First-principles data

diamond cubic Si in Fd-3m, interstitial Ta, charge +2, spin 3/2, about Td symmetry by PBEsol on HSE06 geometries (remark: sensitive to the k-mesh) => spin population summed over all Si atoms 2.50 electrons, spin population summed over all Ta atoms 0.50 electrons